{"formula": "Hf2Ru5Ga2", "sg": "P-3m1", "xc": "r2SCAN", "remark": "the magnetic order is undecided", "total magnetic moment per atom [μB/atom]": 0.2}
{"formula": "Mg2Co2NiSi", "sg": "Cmcm, No. 63", "xc": "PBEsol", "total magnetic moment per atom [μB/atom]": 0.0}
{"formula": "Ge4Te3Se4", "sg": "P-1", "case": "no spin", "xc": "r²SCAN+rVV10", "D_calc [g/cm³]": 5.17, "energy of cohesion [eV per atom]": 3.28}
{"formula": "Sr7Ag24CuF48", "sg": "Pm, No. 6", "xc": "r2SCAN", "enthalpy of formation [eV per atom]": -2.0}